With r2SCAN+rVV10 on r2SCAN geometries, we obtain for cleavage through a sheet of Ru on Mo sites in the (100) plane of Mo (Im-3m) (2.52 Ru per nm² or 1 per 4 primitive cells of the plane, neutral cell, cut between atomic planes 1.58 Å apart) (remark: not checked against measurements; r2SCAN probably overstates the clean faces' magnetism) a relaxed cleavage energy (sum over both faces) of 7.00 J m-2.